ordered Hf0.5Zr0.5TaSi (space group Cm, No. 8) by r2SCAN -> electron-phonon coupling parameter 0.369, electron mean free path at room temperature 5.530 nm